First-principles data

methylated amorphous SiO2 (a model of SiOCH), with 2.8 Si-CH3 and 1.4 OH per nm², reaction [C5H9O2]* + Ru(EtCp)2 → EtCp* + [C5H9O2]Ru(EtCp) (Ru(EtCp)2 = bis(ethylcyclopentadienyl)ruthenium) at a full inhibitor layer of pivalic acid (bound by tBuCOOH + OH* → C5H9O2* + H2O; 0.7 per nm²), 1.45 nm² cell
functional: r²SCAN+rVV10
remark: not checked against measurements; a higher saddle may lie on the way; from a constrained structure, not a true saddle; one patch of a glass that a learned potential made; the slab may have a lower form
apparent activation energy relative to the separated reactants: 3.57 eV
ΔE‡ (from the adsorbed state): 4.31 eV

*IrCl3 + *Zn → *IrCl2 + *ZnCl on Ir(111)
functional: RPBE//rev-vdW-DF2
remark: the saddle is only one stage's, and another may be higher; DFT didn't follow the whole path
activation barrier from reactants adsorbed at infinite separation: 0.12 eV

a 4-layer stack of InSe in AbbA BccB CaaC BccB stacking, sites lettered from the bottom, anions in capitals
functional: rev-vdW-DF2 with spin-orbit coupling
remark: not checked against measurements
difference in mean electrostatic potential at the atomic sites (layer 2 minus layer 1, counted from the bottom): 11.2 mV
difference in mean electrostatic potential at the atomic sites (layer 3 minus layer 2, counted from the bottom): -9.5 mV
difference in mean electrostatic potential at the atomic sites (layer 4 minus layer 3, counted from the bottom): -8.6 mV

Au_Pt defect in a free-standing 1T-PtSe$_2$ monolayer
functional: hybrid DFT (HSE06)
remark: such values missed their lab check
(1+/0) defect level above the top of the valence band: 0.52 eV
(1+/0) defect level below the bottom of the conduction band: 1.46 eV
position of the +1/0 defect transition level relative to E$_{vac}$: -5.61 eV
(0/1-) defect level above the top of the valence band: 1.34 eV
(0/1-) defect level below the bottom of the conduction band: 0.63 eV
position of the 0/-1 defect transition level relative to E$_{vac}$: -4.79 eV

InGaZnO$_4$ in the amorphous phase, In atom (bonded to 6 O; to 5 O without the defect; 3.93 Å from the defect) at interstitial H (charge -1; as H on metal; nearest metals Ga at 1.6 Å, In at 2.1 Å, In at 2.7 Å, Zn at 3.3 Å and In at 3.4 Å)
functional: DFT (r2SCAN)
remark: not checked against measurements; a learned potential made the glass; usually not the lowest form at this charge; without the cell's charged background, about 0.2 eV higher per unit of positive charge; with the core hole its sign may differ
initial-state contribution to the In 1s binding energy shift from the average over In atoms in the defect-free film: -0.20 eV
In 1s binding energy shift in the initial-state approximation, relative to the same atom without the defect: 0.02 eV

monoclinic HfO2 (space group P21/c), Al on Hf's site, net spin 1 μB at charge 0 and 0 μB at charge -1
functional: DD-r²SCAN
remark: the same atoms are lower as another defect; the host also self-traps holes; from an extrapolated curve; such barriers missed their lab check, and real ones can be far lower
E$_b$,p (classical, CC diagram, q = -1 before capture): 0.00 eV
Marcus barrier height for hole trapping at the defect with charge -1: 0.00 eV

amorphous oxide with a metal composition of In:Ga:Zn = 5:1:6, O atom (bonded to 2 In and 2 Zn at 1.99 to 2.15 Å) (the lower in coupling of 2 such), defect-free, melt-quenched sample 2
functional: LAK on r²SCAN geometries
remark: such values missed their lab check; a learned potential made the glass
¹⁷O C_Q: -2.23 MHz

unsupported 16-cation-layer ZrO$_2$ (112) slab cleaved from the tetragonal P42/nmc phase, indexed with a = 3.6 Å, b = 3.6 Å, c = 5.2 Å, no adsorbates
functional: r²SCAN+rVV10
remark: not checked against measurements
mean d(M–O_2c) at the surface: 2.04 Å
mean net Bader charge of surface O coordinated to 2 metal atoms: -1.26 e
mean d(M–O_3c) at the surface: 2.13 Å
mean net Bader charge of surface O coordinated to 3 metal atoms: -1.32 e

amorphous Al$_2$O$_3$ surface with an OH density of 7.2 nm⁻², reaction OH* + PhCOOH → C7H5O2* + H2O (PhCOOH = benzoic acid), surface cell area 1.11 nm²
functional: HSE06-D3(BJ)//r²SCAN+rVV10
remark: r2SCAN+rVV10 missed its lab check on barriers; a lower path may exist; an unconfirmed saddle; one patch of a glass that a learned potential made; the slab has a lower form
apparent activation energy relative to the separated reactants: -1.18 eV

atomic I adsorbed on Si-terminated CoSi2(111) precovered with 6.3 I per nm², supercell area of 1.12 nm²
functional: optB88-vdW//rev-vdW-DF2
remark: the same calculation in rev-vdW-DF2 missed its lab check on clean surfaces
ΔE$_{ads}$ (negative for stable adsorption): -1.77 eV
ΔE$_{ads}$ relative to the clean surface (positive = weaker adsorption): 0.69 eV

amorphous oxide with a metal composition of In:Ga:Zn = 1:3:2, O atom (of a hydroxyl; neighbours Ga at 1.89 Å (which has 4 O), Zn at 2.10 Å (4 O); H at 0.970 Å; 0.97 Å from the defect) at interstitial H (charge +1; as a hydroxyl; nearest metals Ga at 2.3 Å, Zn at 2.4 Å, Ga at 3.3 Å, Zn at 3.3 Å and Zn at 3.4 Å)
functional: HSE06 on r²SCAN geometries
remark: such values missed their lab check; a learned potential made the glass; the sign means little, as η is near 1
¹⁷O C_Q: 7.00 MHz
electric-field-gradient (EFG) asymmetry η: 0.93

clean (0001) facet of Ru, reaction [C4H7O2]* + Hf(NMe2)4 → NMe2* + [C4H7O2]Hf(NMe2)3* (Hf(NMe2)4 = tetrakis(dimethylamido)hafnium) at a full inhibitor layer of butanoic acid (bound by nPrCOOH → C4H7O2* + ½ H2; 6.3 per nm²), 10 Pa gas pressure, 1.57 nm² cell
functional: transition-state theory on r²SCAN+rVV10
remark: not checked against measurements; a surface atom is drawn up, over an unknown barrier; from a constrained structure, not a true saddle; with estimated vibrations
log10 of the prefactor of the reaction from the adsorbed state in s⁻¹ at 250 °C: 8.6
log10 of the first-order rate constant for reaction of the adsorbed species, in s⁻¹, at 250 °C: -77.2